DFT results

Task: estimate the HSE06 hybrid DFT result for a (11-20)-oriented surface of Cd5SSeTe3 [R3m] (4.4 Å thick layer).
Answer: computed smallest direct gap 2.803 eV

Task: estimate the HSE06 hybrid DFT result for neutral v_N (site 2 of 6) in NbTi3Zr2N6 [Pmm2] (48-atom simulation cell, with respect to the elemental phases) (remark: doubtful: it includes the strain energy of another functional's geometry).
Answer: formation energy 2.00 eV

Task: estimate the HSE06 hybrid DFT result for neutral v_Se in SnHgK2Se4 [I-42m] (32-atom simulation cell, with respect to the elemental phases) (remark: doubtful: it includes the strain energy of another functional's geometry).
Answer: formation energy 1.34 eV

Task: estimate the r2SCAN+rVV10 result for CoTeO3 [Pnma] (remark: not the ground state; doubtful: it includes the strain energy of another functional's geometry).
Answer: formation energy -1.14 eV per atom